| crystal | symmetry | case | method | remark | DOS within ~0.4 eV of EF [states/eV per atom] |
|---|---|---|---|---|---|
| HfNbSe2Te2 | Cm | - | rVV10 | doubtful: the average over energy may be far from the value at the Fermi level itself, and can even change the other way | 0.540 |
| Ti5Ga2C3 | R-3m | Si substituting for Ga, 1 in 8 | DFT-PBEsol | - | 0.322 |